MACE-MPA-0 (machine-learned potential) gives trigonal Al₅InN₅Sb [#156] a mean atomic volume of 13.7 Å³ per atom.
LDA predicts that trigonal Cd₄S₂SeTe [#156] has a mean atomic volume of 27.3 Å³ per atom.